Simulation summary

With rev-vdW-DF2, we obtain for the reaction SiBrI3* → SiI3* + Br* on Si-terminated C49-TiSi2(021) (axes a < c < b) (remark: a lower path, on which other bonds change too, may exist; further bonds break past the saddle) a length of the breaking Br-Si bond in the transition state of 2.53 Å, an imaginary frequency of the transition state (magnitude, rigid slab) of 54 cm-1, a net QTAIM charge on the adsorbate in the transition state of -0.34 e and a ΔE_ZPE‡ for the forward reaction of -0.02 eV.